formula  space group  theory  result
C5H15Cl2NPW  P-1, no. 2  r²SCAN+rVV10  mean Bader basin volume (N) 13.2 Å³; mean Bader basin volume (H) 6.7 Å³; mean Bader basin volume (W) 16.4 Å³; mean Bader basin volume (C) 11.3 Å³; mean Bader basin volume (P) 10.3 Å³; mean Bader basin volume (Cl) 30.9 Å³
C6H4Cl3CsN2O3  P21/m  r²SCAN+rVV10  mean Bader basin volume (Cs) 35.7 Å³; mean Bader basin volume (C) 7.6 Å³; mean Bader basin volume (O) 18.3 Å³; mean Bader basin volume (N) 15.6 Å³; mean Bader basin volume (H) 2.4 Å³; mean Bader basin volume (Cl) 28.4 Å³
AgMg2GeSe4  I-42m, no. 121  r²SCAN+rVV10  mean Bader basin volume (Ag) 24.0 Å³; mean Bader basin volume (Mg) 6.9 Å³; mean Bader basin volume (Ge) 19.5 Å³; mean Bader basin volume (Se) 38.3 Å³
Au7In3  P-1, no. 2  r2SCAN  mean Bader basin volume (Au) 21.0 Å³; mean Bader basin volume (In) 16.9 Å³
La2Mg15Ag2  R-3m, no. 166  r2SCAN  mean Bader basin volume (La) 30.0 Å³; mean Bader basin volume (Mg) 13.4 Å³; mean Bader basin volume (Ag) 35.9 Å³
NaCdSbS3  C2/c, no. 15  r2SCAN  mean Bader basin volume (Na) 9.9 Å³; mean Bader basin volume (Cd) 18.0 Å³; mean Bader basin volume (Sb) 23.8 Å³; mean Bader basin volume (S) 30.0 Å³
MgMn2Fe2(PO4)4  Pm, no. 6  r²SCAN+U  mean Bader basin volume (Mg) 5.4 Å³; mean Bader basin volume (Mn) 9.8 Å³; mean Bader basin volume (Fe) 8.7 Å³; mean Bader basin volume (P) 2.8 Å³; mean Bader basin volume (O) 15.1 Å³
C6H8ClN3O5  P-1, no. 2  r²SCAN+rVV10  mean Bader basin volume (C) 10.2 Å³; mean Bader basin volume (H) 4.0 Å³; mean Bader basin volume (O) 17.0 Å³; mean Bader basin volume (N) 12.5 Å³; mean Bader basin volume (Cl) 5.5 Å³
CaNi6P4  P-6m2, no. 187  r2SCAN  mean Bader basin volume (Ca) 11.2 Å³; mean Bader basin volume (Ni) 10.6 Å³; mean Bader basin volume (P) 14.8 Å³
Ta2CSeS  P3m1, no. 156  r²SCAN+rVV10  mean Bader basin volume (Ta) 11.6 Å³; mean Bader basin volume (C) 11.9 Å³; mean Bader basin volume (Se) 24.8 Å³; mean Bader basin volume (S) 23.0 Å³
Cu2At3  Imm2, no. 44  r²SCAN+rVV10  mean Bader basin volume (Cu) 17.1 Å³; mean Bader basin volume (At) 42.8 Å³
Rb2U3O8(TeO3)2  P-1, no. 2  r2SCAN  mean Bader basin volume (Rb) 26.5 Å³; mean Bader basin volume (U) 14.5 Å³; mean Bader basin volume (Te) 22.0 Å³; mean Bader basin volume (O) 16.6 Å³
C16H10F8I2O3S  P-1, no. 2  r²SCAN+rVV10  mean Bader basin volume (C) 8.6 Å³; mean Bader basin volume (H) 5.5 Å³; mean Bader basin volume (O) 15.5 Å³; mean Bader basin volume (S) 15.8 Å³; mean Bader basin volume (I) 42.2 Å³; mean Bader basin volume (F) 15.2 Å³
Ba3Pb(BO3)3  R-3, no. 148  r2SCAN  mean Bader basin volume (Ba) 23.9 Å³; mean Bader basin volume (Pb) 18.0 Å³; mean Bader basin volume (B) 1.6 Å³; mean Bader basin volume (O) 15.7 Å³
Fe2SnI8  C2/m, no. 12  r²SCAN+U+rVV10  mean Bader basin volume (Fe) 14.2 Å³; mean Bader basin volume (Sn) 24.6 Å³; mean Bader basin volume (I) 49.3 Å³
Y2MgMnO6  P21/c, no. 14  r²SCAN+U  mean Bader basin volume (Y) 12.0 Å³; mean Bader basin volume (Mg) 4.3 Å³; mean Bader basin volume (Mn) 6.5 Å³; mean Bader basin volume (O) 12.3 Å³
Cr3Ni12In  P4/mmm  r2SCAN  mean Bader basin volume (Cr) 9.8 Å³; mean Bader basin volume (Ni) 11.6 Å³; mean Bader basin volume (In) 13.8 Å³
Ca2Ag5Ga2  P4/mmm, no. 123  r2SCAN  mean Bader basin volume (Ca) 14.0 Å³; mean Bader basin volume (Ag) 23.1 Å³; mean Bader basin volume (Ga) 20.4 Å³
La3Co3Ag  P63/m, no. 176  r2SCAN  mean Bader basin volume (La) 26.8 Å³; mean Bader basin volume (Co) 16.7 Å³; mean Bader basin volume (Ag) 35.3 Å³
Gd2RhAu  Amm2, no. 38  r2SCAN  mean Bader basin volume (Gd) 18.3 Å³; mean Bader basin volume (Rh) 27.0 Å³; mean Bader basin volume (Au) 28.3 Å³
Ni6Sn2Si  P-62m, no. 189  r2SCAN  mean Bader basin volume (Ni) 12.4 Å³; mean Bader basin volume (Sn) 17.3 Å³; mean Bader basin volume (Si) 9.6 Å³
NaLi2Tl3Br6  C2/m, no. 12  r²SCAN+rVV10  mean Bader basin volume (Na) 9.5 Å³; mean Bader basin volume (Li) 4.2 Å³; mean Bader basin volume (Tl) 31.0 Å³; mean Bader basin volume (Br) 38.0 Å³
ScZr2Ga  P4/mmm, no. 123  r2SCAN  mean Bader basin volume (Sc) 12.9 Å³; mean Bader basin volume (Zr) 21.0 Å³; mean Bader basin volume (Ga) 26.9 Å³
SrCaSiS4  Ama2, no. 40  r2SCAN  mean Bader basin volume (Sr) 18.9 Å³; mean Bader basin volume (Ca) 14.8 Å³; mean Bader basin volume (Si) 5.6 Å³; mean Bader basin volume (S) 32.8 Å³